* Br₅ClCs₂Pu (Cm, #8): r2SCAN+U normalized first moment of the occupied Br 4p projected density of states about the VBM -1.15 eV, electron occupation of the 3p subshell per chlorine atom 5.4, normalized first moment of the occupied Cl 3p projected density of states about the VBM -1.77 eV
* Mg17RhZn11 (Cm): DFT (r2SCAN) Rh 4d partial density of states at the Fermi level per eV per Rh atom 0.38, Zn 3d partial density of states at the Fermi level per eV per Zn atom 0.005